Computed values

Q: What does DFT (r2SCAN) give for CsLiTeCl₆ (P312) (2 GPa)?
A: The average volume per atom is 30.1 Å3/atom.

Q: What does DFT (r2SCAN) give for Ti4ZnInN2 (P-6m2)?
A: The average volume per atom is 13.7 Å3/atom.

Q: What does hybrid DFT (HSE06) give for V4CrFe3 (C2)?
A: The average volume per atom is 11.5 Å3/atom.

Q: What does EAM (force field) give for AuAg₃ intermetallic (I4/mmm) ((001) in-plane biaxial strain of -3%)?
A: The average volume per atom is 16.6 Å3/atom.